First-principles data

CSb3Sc2Zr3 (No. 193) by r²SCAN -> ΔHf -0.9 eV/atom
CaIr3Si2 (No. 191) by r²SCAN -> ΔHf -0.8 eV/atom